DFT results

1. cobalt zinc oxide CoZnO2 (P3m1, No. 156): PBE+U (remark: not the ground state) total magnetic moment per atom 0.75 Bohr magnetons per atom
2. Cl1 Fe1 Ni1 Sb1 (P3m1, No. 156): DFT-PBEsol total magnetic moment per atom 0.58 Bohr magnetons per atom